Simulation summary

[r2SCAN meta-GGA] a-InGaZnO4, Ga atom (bonded to 4 O; 3.51 Å from the defect) at an O vacancy (charge +2; the missing O was bonded to 1 Ga and 2 Zn; nearest metals Zn at 2.6 Å, Zn at 2.8 Å, Zn at 2.9 Å, Ga at 2.9 Å and Ga at 3.5 Å) (remark: not checked against measurements; a learned potential made the glass; without the cell's charged background, about 0.2 eV higher per unit of positive charge; with the core hole its sign may differ): initial-state Ga 1s binding-energy shift (relative to its element's mean in the defect-free film) = 0.35 eV, initial-state Ga 1s binding-energy shift (relative to the same atom without the defect) = 0.07 eV